Computed values

[AM05] Na₂CdGeS₄ in No. 82: formation energy = -0.8 eV/atom
[HSE06] NbNiSi in No. 139 (remark: doubtful: it includes the strain energy of another functional's geometry): formation energy = -0.7 eV/atom
[PBEsol] ScPtCd in No. 107: formation energy = -0.8 eV/atom
[MS2] BaRuCdH₆ in No. 8 (remark: doubtful: it includes the strain energy of another functional's geometry): formation energy = -0.3 eV/atom
[PBEsol] Ir₂CuPtAl₄ in No. 21: formation energy = -0.8 eV/atom
[r2SCAN] HfZr₂Au₃Ag₃Zn₃ in No. 44: formation energy = -0.3 eV/atom
[r2SCAN] KLuSe₂ in No. 164: formation energy = -2.0 eV/atom
[LDA] ZnAl2Te4 in P4/nbm (remark: doubtful: it includes the strain energy of another functional's geometry): formation energy = -0.1 eV/atom
[HSE06] Hf2Ti3Mn in R-3m: formation energy = 0.3 eV/atom
[BLYP] CoPdNi₄ in No. 65 (remark: doubtful: it includes the strain energy of another functional's geometry): formation energy = 0.1 eV/atom
[HSE06] Sr2CuAg3Te4 in C222: formation energy = -0.8 eV/atom
[WC] double perovskite Sr₂ZnMoO₆ in No. 87 (remark: doubtful: it includes the strain energy of another functional's geometry): formation energy = -2.4 eV/atom
[r2SCAN] HgZn₂Te₃ in No. 5: formation energy = -0.3 eV/atom
[HSE06] ScRhGaAl₄ in No. 123: formation energy = -0.8 eV/atom
[HSE06] YAuAl₂ in No. 63 (remark: doubtful: it includes the strain energy of another functional's geometry): formation energy = -0.8 eV/atom
[r2SCAN] NbAg₂Au in No. 139: formation energy = 0.3 eV/atom
[LAK] CsTlPb₂Cl₆ in No. 146 (remark: doubtful: it includes the strain energy of another functional's geometry): formation energy = -1.7 eV/atom
[r2SCAN] La₂In₂SiGe₃ in No. 156: formation energy = -0.5 eV/atom
[TPSS] Sc₂AsSe in No. 123: formation energy = -1.6 eV/atom
[r2SCAN] inverse spinel Cd2SnO4 in Imma: formation energy = -1.5 eV/atom
[PBEsol] ZrSb₂O₆F₂ in No. 164 (remark: doubtful: it includes the strain energy of another functional's geometry): formation energy = -1.9 eV/atom
[PBEsol] Al₄PAs₂Sb in No. 25: formation energy = -0.4 eV/atom
[HSE06] CdPtAgAu5 in Immm: formation energy = -0.1 eV/atom
[rVV10] ScBr₂Cl in No. 12: formation energy = -2.1 eV/atom